PET-OMAD-S (machine-learned potential) gives the B2 YAu (110) surface (t_film = 7.6 Å) a surface energy of 0.97 J/m2.